formula, space group, system, theory, atomic volume [Å³/atom]
Pb4CdS2Se3, R-3m, -, HSE06, 26.9
trigonal Ta3V2CN4, "P3m1, trigonal", -, HSE06, 9.9
tetragonal francium manganese antimonide (FrMnSb), "P4/nmm, tetragonal", -, PBEsol, 33.0
trigonal ZrV2Se4Te2, "P3m1, trigonal", ferromagnetic (10-10) planes stacked antiferromagnetically, rev-vdW-DF2, 22.9
MgCdZn2O4, Cmmm, -, r2SCAN, 10.5
tetragonal Pd2AuAl intermetallic, "P4/mmm, tetragonal", -, AM05, 14.8
rhombohedral yttrium titanium nitride (Y5Ti3N8), "R-3m, rhombohedral", -, r2SCAN, 12.4
tetragonal XeF2, "I4/mmm, tetragonal", -, rVV10, 20.6
tetragonal AuBSe2, "I-42d, tetragonal", -, vdW-DF-C09, 19.2
monoclinic strontium zirconium iridium oxide (Sr2ZrIrO6), "C2/m, monoclinic", at p = 6 GPa, SevenNet-l3i5 (machine-learned potential), 13.0
SrHOI, C2/m, -, SevenNet-l3i5 (machine-learned potential), 24.7
trigonal tin yttrium sulfide (SnY4S7), "P-3m1, trigonal", -, r2SCAN+rVV10, 25.2